Crystal	Space group	Case	Method	O–P nearest-neighbour bond length for charge 0 [Å]	O–Al nearest-neighbour bond length for charge -2 [Å]
InAlP2	P-4m2	interstitial O	r²SCAN	1.61	1.83